{"formula": "the reaction Ni(CH2CHCH2)(Cp)* + H* → Ni(Cp)* + CH3CHCH2* on Ni-terminated δ-Ni2Si(100) (axes b < a < c) precovered with 7.6 H per nm²", "case": "1.05 nm² cell", "xc": "harmonic transition-state theory on optB88-vdW//rev-vdW-DF2", "remark": "the same calculation in rev-vdW-DF2 missed its lab check on clean surfaces' barriers; the layer rearranges into a higher form than its reference, and a lower one may exist; an adsorbate's ring lies on the surface, and has nearly left its metal; the barrier may be too low, as DFT didn't follow the whole path; DFT didn't follow the whole path; may be too fast, as any rise to the separated fragments isn't counted", "common logarithm of the rate constant of the forward reaction in s⁻¹ per site, at 200 °C and unit coverages": 5.2, "common logarithm of the rate constant of the forward reaction in s⁻¹ per site, at 300 °C and unit coverages": 6.6, "common logarithm of the rate constant of the forward reaction in s⁻¹ per site, at 400 °C and unit coverages": 7.5}
{"formula": "gaseous MoCl5(thf)", "case": "name: pentachloro(tetrahydrofuran)molybdenum", "xc": "ωB97X-D3(BJ)", "most positive spin population of an individual chlorine atom from Hirshfeld analysis": 0.07, "Hirshfeld spin population on the tetrahydrofuran ligand": 0.02}
{"formula": "amorphous oxide with a metal composition of In:Ga:Zn = 2:3:1", "case": "H atom (neighbours Ga at 1.56 Å (which has 3 O); nearest O at 2.25 and 2.35 Å) at interstitial H (charge -1; as H on metal; nearest metals Ga at 1.6 Å, Ga at 2.3 Å, Ga at 2.5 Å, Ga at 2.7 Å and Ga at 3.0 Å)", "xc": "r2SCAN", "remark": "such values missed their lab check, which had only other elements; a learned potential made the glass; usually not the lowest form at this charge", "electric quadrupole coupling constant C_Q of the ²H nucleus [MHz]": 0.076, "ηQ": 0.17}
{"formula": "gas-phase reaction between AlCl3 and GeH2 yielding the insertion product Al(GeH2Cl)Cl2", "xc": "transition-state theory with Eckart tunneling on r²SCAN-D4//ωB97X-D3(BJ)", "remark": "the same calculation in ωB97M-V missed its lab check on rates; in ωB97M-V at 300 °C it's limited by collisions, so only an upper bound; overstated, as the saddle lies below the reactants; may be far slower at low pressure", "common logarithm of the high-pressure limiting rate coefficient in cm³ molecule⁻¹ s⁻¹ at 100 °C": -9.5, "common logarithm of the high-pressure limiting rate coefficient in cm³ molecule⁻¹ s⁻¹ at 200 °C": -9.4, "common logarithm of the high-pressure limiting rate coefficient in cm³ molecule⁻¹ s⁻¹ at 300 °C": -9.4, "common logarithm of the high-pressure limiting rate coefficient in cm³ molecule⁻¹ s⁻¹ at 400 °C": -9.4}
{"formula": "wet-etch step in which aqueous OH⁻ breaks the Cd-Te bond of the CdTe cluster model Cd(OH)(H2O)2-TeH", "case": "hydrolysis in 1 M etchant with 3 extra explicit solvent waters", "xc": "ωB97M-V/SMD//B3LYP-D4", "remark": "this method missed its lab check; the metal has fewer neighbors than in many solids, so may react far more easily than its film; the metal may hold too few waters; ωB97M-V's barriers on metals are below measured ones", "gas-phase electronic energy term in the Gibbs free energy barrier ΔG‡ at 25 °C [kJ/mol]": 109.3, "continuum solvation contribution to the Gibbs energy of activation at 25 °C [kJ/mol]": -42.8, "zero-point vibrational energy (ZPVE) contribution to the Gibbs energy of activation at 25 °C [kJ/mol]": -6.5, "thermal enthalpy correction to ΔG‡ (excluding ZPE) at 25 °C [kJ/mol]": 1.8, "entropic barrier −TΔS‡ at 25 °C [kJ/mol]": -5.9}
{"formula": "Ru(C6H6)(CHD)(ad) → Ru(C6H6)(ad) + CHD(ad) on ruthenium (10-11)", "case": "chd: 1,3-cyclohexadiene", "xc": "harmonic transition-state theory on rev-vdW-DF2", "remark": "this method missed its lab check on barriers; the path may rise further; only an estimate, as no saddle converged", "log10 k_fwd (s⁻¹) at 200 °C": 1.3, "log10 k_fwd (s⁻¹) at 300 °C": 3.4, "log10 k_fwd (s⁻¹) at 400 °C": 4.8, "base-10 logarithm of the reactive sticking coefficient at 300 °C": 0.0}
{"formula": "amorphous oxide with a metal composition of In:Ga:Zn = 1:1:2", "case": "O atom (bonded to 1 In, 1 Ga and 1 Zn; 3.37 Å from the defect) at an O vacancy (charge +2; the missing O was bonded to 1 Ga and 2 Zn; nearest metals Zn at 2.4 Å, Zn at 2.5 Å, Ga at 3.0 Å, Zn at 3.1 Å and Ga at 3.3 Å)", "xc": "r2SCAN", "remark": "such values missed their lab check; a learned potential made the glass", "¹⁷O quadrupolar coupling constant C_Q [MHz]": 4.69, "ηQ": 0.79}
{"formula": "H-terminated Si(100)-(2×1) (one H per dimer atom)", "case": "band of the skeletal bend at C bonded to two C and O (mixed with the rock of CH3 bonded to C; antisymmetric Ir-O stretch of O bonded to C and Ir; the 2nd highest in wavenumber of 4 such; 6 modes per cell) at the reacting site after the step Si-H* + Ir(acac)3 → Si-Ir(acac)2* + Hacac, simulation cell of 1.2 nm²", "xc": "r²SCAN+rVV10", "remark": "the product may have lower forms", "ν̃_harm of the band's lowest-wavenumber component [cm^-1]": 642, "harmonic vibrational frequency of the band's highest mode [cm^-1]": 712}
{"formula": "α-cristobalite SiO2(101) with 4.9 single silanols per nm²", "case": "band of the O-H stretch of hydrogen-bonded OH bonded to Hf and Si (one mode per cell) at the reacting site before the step O-HfCl3* + H2O2 → O-HfCl2(OOH)* + HCl (earlier: HfCl4 binds at O-H and loses Cl as HCl), 1.6 nm² cell", "xc": "HSE06-D3(BJ)", "remark": "not checked against measurements", "infrared band strength per cell for out-of-plane polarisation [km/mol]": 0.2}
{"formula": "ligand redistribution SiBr(CH3)3(g) + Al(CH3)3(g) → Si(CH3)4(g) + Al(CH3)2Br(g)", "xc": "PBE0-D3(BJ)//ωB97X-D3(BJ)", "remark": "not checked against measurements", "enthalpy barrier at 298 K with respect to the free reactants on the singlet potential energy surface [kJ/mol]": 83.4}
{"formula": "NiCp(NO) adsorbed on Al/Ni-terminated NiAl(110) precovered with 6.4 CH3 per nm²", "case": "0.94 nm² cell", "xc": "rev-vdW-DF2", "shortest Ni_ads–Ni_surf distance [Å]": 2.43, "minimum bond length from adsorbed-species nickel to surface aluminum [Å]": 2.66, "minimum bond length from adsorbed-species nitrogen to surface nickel [Å]": 1.85, "minimum bond length from adsorbed-species nitrogen to surface aluminum [Å]": 1.91, "minimum bond length from adsorbed-species oxygen to surface aluminum [Å]": 1.89, "minimum bond length from adsorbed-species oxygen to surface nickel [Å]": 2.09}
{"formula": "IrF6 adsorbed on Ir(100)", "xc": "rev-vdW-DF2", "remark": "this method missed its lab check on binding energies", "free energy of adsorption with harmonic vibrational contributions at 200 °C and 10 Pa [eV]": -1.16, "free energy of adsorption with harmonic vibrational contributions at 300 °C and 10 Pa [eV]": -0.91, "free energy of adsorption with harmonic vibrational contributions at 400 °C and 10 Pa [eV]": -0.67}
{"formula": "diffusion of the pair of substitutional Sn and a vacancy on Si sites along the (114)[1-10] symmetric tilt grain boundary in C11b WSi2", "xc": "RPBE", "remark": "not checked against measurements", "migration energy along [1-10] [eV]": 2.74, "migration energy along [22-1] [eV]": 3.47}
{"formula": "Mn substituting for Ru at the coincidence interface of RuAl(110) with Si-terminated 3C-SiC(111)", "case": "lowest-energy site, one solute atom per 1.64 nm², 13:20 surface unit cell match, twist angle 16.1°, SiC strain 0.8% and -1.3%", "xc": "r2SCAN", "remark": "an idealized interface, with no sites tried inside the SiC", "shortest Mn–Al interatomic distance involving the solute [Å]": 2.57, "shortest Mn–Ru interatomic distance involving the solute [Å]": 2.82, "net atomic charge of the Mn solute (Bader) [e]": 0.18, "m_Hirshfeld of the Mn solute [Bohr magnetons]": 3.43, "V_Voronoi of the Mn solute [Å3]": 13.7}
{"formula": "amorphous Ga-Zn-O with Ga:Zn = 2:1", "case": "O atom (bonded to 1 Ga and 2 Zn; 3.90 Å from the defect) at interstitial H (charge -1; as H on metal; nearest metals Ga at 1.6 Å, Zn at 1.8 Å, Ga at 3.0 Å, Ga at 3.1 Å and Ga at 3.2 Å)", "xc": "LAK on r²SCAN geometries", "remark": "such values missed their lab check; a learned potential made the glass; usually not the lowest form at this charge; includes a lasting rearrangement of the glass", "¹⁷O quadrupolar coupling constant C_Q [MHz]": 3.47}
{"formula": "beta-Si3N4", "sg": "P63/m", "case": "interstitial Ag, charge -2, spin 1/2, about Cs symmetry, nucleus: Ag with 6 N at 2.55 to 2.89 Å and 5 Si at 2.63 to 2.92 Å, part of the defect, 2.7 Å from the atom with the most spin", "xc": "PBEsol on HSE06 geometries", "remark": "this charge is never the stable one", "site spin magnetisation (Voronoi-cell integration) [electrons]": 0.141}